Computed values

Crystal  Symmetry  Case  Functional  Potassium Bader net charge at a total defect charge of +1 [e]
YAl₃N₄  Cm  Kᵢ, an ordered alloy  DFT-r2SCAN  0.66